Computed values

## Ir₂Nb₅Ti(0 0 1) (#115), Ti-terminated, with Nb₂Ir beneath and, on the other side, Nb₂Ir-terminated, with Nb beneath
r²SCAN results
surface energy γ̄ (mean of top and bottom surfaces): 2.67 J/m²
isotropic part of the mean tensile surface stress: 3.0 N/m

## L12 Rh₃Sc(1 0 0), ScRh-terminated, with 2 Rh beneath and, on the other side, terminated by 2 Rh, with ScRh beneath
r²SCAN results
surface energy γ̄ (mean of top and bottom surfaces): 2.37 J/m²
isotropic part of the mean tensile surface stress: 2.6 N/m

## CuZr(1 1 0) (#8), Cu-terminated, with Zr and Cu beneath and, on the other side, Cu-terminated, with Zr and Zr beneath
r²SCAN results
surface energy γ̄ (mean of top and bottom surfaces): 1.70 J/m²
isotropic part of the mean tensile surface stress: 1.2 N/m

## Mg₂Rh₃Sb₂(011̄2) (#160), Mg-terminated, with Mg and 2 Rh beneath and, on the other side, Rh-terminated, with 2 Sb beneath
r²SCAN results
surface energy γ̄ (mean of top and bottom surfaces): 1.24 J/m²
isotropic part of the mean tensile surface stress: 0.9 N/m

## Y3Ge7 (Cmmm), (010) surface, ending in half a plane of Ge over Y and, on the other side, ending in half a plane of Ge over YGe
r²SCAN results
surface energy γ̄ (mean of top and bottom surfaces): 0.80 J/m²
isotropic part of the mean tensile surface stress: 1.6 N/m

## 413 MAX phase AlN₃Ti₄(101̄1), AlTi-terminated, with N beneath and, on the other side, Ti-terminated, with TiN beneath
r²SCAN results
surface energy γ̄ (mean of top and bottom surfaces): 2.82 J/m²
isotropic part of the mean tensile surface stress: 0.9 N/m

## Ag₄Ba₃Bi₄(0 0 1) (#71), terminated by a half layer of Ba, with 2 Ag beneath and, on the other side, terminated by a half layer of Ba, with BaBi₂ beneath
r²SCAN+rVV10 results
surface energy γ̄ (mean of top and bottom surfaces): 0.76 J/m²
isotropic part of the mean tensile surface stress: 0.1 N/m

## Ag₂Al₃Sr(101̄0) (#191), Ag-terminated, with 2 Al beneath and, on the other side, SrAl-terminated, with Ag beneath
r²SCAN results
surface energy γ̄ (mean of top and bottom surfaces): 0.93 J/m²
isotropic part of the mean tensile surface stress: 0.8 N/m

## Nb2Te3 (C2/m), (201) surface, ending in Nb over Te, half a plane of Te and Te and, on the other side, ending in half a plane of Te over Nb
r²SCAN+rVV10 results
surface energy γ̄ (mean of top and bottom surfaces): 0.62 J/m²
isotropic part of the mean tensile surface stress: 0.8 N/m

## ordered CdTe₀.₇₅Se₀.₂₅(1 1 0) (#215), Cd-terminated, with 2 Te beneath and, on the other side, Cd₂TeSe-terminated, with Cd beneath
r²SCAN+rVV10 results
surface energy γ̄ (mean of top and bottom surfaces): 0.38 J/m²
isotropic part of the mean tensile surface stress: 0.3 N/m

## WMo2Al (Ama2), (011) surface, ending in Mo2Al over W and, on the other side, ending in Mo over WMoAl
r²SCAN results
surface energy γ̄ (mean of top and bottom surfaces): 2.98 J/m²
isotropic part of the mean tensile surface stress: 2.6 N/m

## TiMoC2 (R-3m), (10-11) surface, ending in C over Mo and, on the other side, ending in Ti over C
r²SCAN results
surface energy γ̄ (mean of top and bottom surfaces): 2.86 J/m²
isotropic part of the mean tensile surface stress: -0.2 N/m

## Hf₃O₁₂SnSr₄(0 0 1) (#2), terminated by 2 O, with HfSn beneath and, on the other side, Sr₂O₂-terminated, with 2 O and 2 Hf beneath
r²SCAN results
surface energy γ̄ (mean of top and bottom surfaces): 1.31 J/m²
occupied surface-state energy relative to the VBM: 0.66 eV
energy of the lowest unoccupied surface state below the CBM: 1.40 eV
isotropic part of the mean tensile surface stress: 1.7 N/m

## Cu₂HgSSe₃Sn(1 1 0) (#8), Se-terminated, with Cu beneath and, on the other side, Hg-terminated, with Se beneath
r²SCAN results
surface energy γ̄ (mean of top and bottom surfaces): 0.48 J/m²
isotropic part of the mean tensile surface stress: 0.8 N/m

## CaAu3Ga (Pa-3), (110) surface, ending in Ga (out of Ca2Ga2) over Au and, on the other side, ending in Au over Ca2Ga (out of Ca2Ga2) and Au
r²SCAN results
surface energy γ̄ (mean of top and bottom surfaces): 0.91 J/m²
isotropic part of the mean tensile surface stress: 1.0 N/m

## NbO₆SrV(101̄0) (#143), terminated by a half layer of SrO₂, with Nb beneath and, on the other side, terminated by a half layer of SrO₂, with V beneath
r²SCAN results
surface energy γ̄ (mean of top and bottom surfaces): 0.74 J/m²
energy of the lowest unoccupied surface state below the CBM: 0.22 eV
isotropic part of the mean tensile surface stress: -0.9 N/m